Simulation summary

crystal & symmetry & case & method & remark & result & experiment \\
\hline
Ta2WMn & Fm-3m & (110) surface, 11.1 Å film & DFT (PBEsol) & - & net moment 0.19 μB per atom & - \\
Ca3Mg4 & P63/m & (0001) surface, 10.9 Å film & MEAM (force field) & - & surface energy 0.47 J/m² & - \\
Zr2Ni4GaSb & P-3m1 & (10-10) surface, 3.6 Å film & mTASK & - & density of states within about 0.2 eV of the Fermi level 0.573 states/eV per atom & - \\
KLiTa$_2$O$_6$ & R3 & - & RPA@r²SCAN & doubtful: it includes the strain energy of another functional's geometry & energy of formation -2.83 eV per atom & - \\
Pb$_4$Hf$_3$TiO$_{12}$ & Pm & $\mathrm{Sn_{Pb}}$ (site 3 of 3), 1 in 8 & DD-r²SCANH & - & theoretical widest gap near the Fermi level 3.988 eV; theoretical gap between filled and empty levels 3.988 eV & - \\
Zr$_3$Ta$_4$C$_7$ & P1 & $\mathrm{C_{i}}^{0}$, 42-atom cell & r²SCAN+SOC & - & density of states within about 0.4 eV of the Fermi level 0.267 states/eV per atom & - \\
Ca$_2$CuFeO$_3$S & P4/nmm & (1 0 0) slab, 9.4 Å film & HISS & doubtful: this k-mesh is coarse for a metal & work function 4.08 eV & - \\
Cu2GaAlS4 & Fmm2 & - & revM06 & - & median energy of the optical transitions 9.261 eV & - \\
Pt$_5$Ni & - & (010)-oriented film, about 12 Å thick, with Ir for the outermost Pt & optB86b-vdW & - & work function 5.85 eV & - \\
Ag3Cu2Al2 & R3m & (11-20) surface, 7.0 Å film & r2SCAN meta-GGA & - & surface energy 1.07 J/m² & - \\
elemental silicon (Si) & Ia-3 & $\mathrm{Ir_{Si}}$, 1 in 64 & DFT-LDA & doubtful: it includes the strain energy of another functional's geometry & substitution energy -0.47 eV & - \\
ZrRuAl & P31m & $\mathrm{Sn_{Al}}$, 1 in 9 & HSE06 hybrid DFT & - & density of states within about 0.4 eV of the Fermi level 0.523 states/eV per atom & - \\
dicalcium stannate (Ca$_2$SnO$_4$) & Pbam & - & MS0 & - & theoretical widest gap near the Fermi level 3.459 eV; theoretical gap between filled and empty levels 3.459 eV & band gap = 5.05 eV \\
Nb$_8$V & I4/mmm & $\mathrm{W_{Nb}}$ (14-fold site), 6.25% W & r²SCAN+SOC & - & density of states within about 0.4 eV of the Fermi level 1.328 states/eV per atom & - \\
Fr2NaAlCl6 & Fm-3m & point defect Ca_Na, substitution level 1/4 & BEEF-vdW & - & substitution energy 0.39 eV & - \\
Sn$_3$GeS$_4$Se$_4$ & - & $\mathrm{Vac_{Se}}^{0}$ (site 1 of 4) in a sheet, 36-atom cell & HISS & - & ionization potential 6.37 eV & - \\
Sc3GaO & P63/mmc & In substituting for Ga, 1 in 6 & DFT (PBEsol) & - & substitution energy 0.18 eV & - \\
Ni3Ge2 & P2/c & Ga substituting for Ge (6-fold site), 1 in 12 & r²SCAN+rVV10 & - & density of states within about 0.4 eV of the Fermi level 0.473 states/eV per atom & - \\
Y2Ni3MnGe4 & C222 & Pt substituting for Ni (4-fold site), 1 in 9 & DFT (PBEsol) & not the ground state & density of states within about 0.4 eV of the Fermi level 0.534 states/eV per atom; spin polarisation near the Fermi level -1.74 %; net spin moment of the cell 7.458 μB; largest spin moment on one atom 2.660 μB & - \\
Ca2RhNiGe2 & P-4m2 & Fe substituting for Rh, 1 in 4 & r²SCAN+rVV10 & - & density of states within about 0.4 eV of the Fermi level 0.611 states/eV per atom; spin polarisation near the Fermi level 1.43 %; net spin moment of the cell 4.555 μB; largest spin moment on one atom 2.569 μB & - \\
TiCr$_2$ & Fd-3m & $\mathrm{Cd_{Ti}}$, 1 in 8 & r2SCAN meta-GGA & - & lattice constant a 6.824 Å; mean distance from the doped site to its 16 nearest neighbours 2.886 Å; change in volume per atom 0.727 % & - \\
Zr$_6$CN$_2$ & P-31m & (10-10) slab, 4.9 Å film & HSE06 hybrid DFT & - & theoretical band gap 0.00 eV & - \\
HfNH & F-43m & - & HSE06 hybrid DFT & - & lattice constant a 4.931 Å & - \\
Ti5Pd & Cmmm & W substituting for Ti (site 3 of 3), 5% W & HSE06 hybrid DFT & - & density of states within about 0.4 eV of the Fermi level 0.750 states/eV per atom & - \\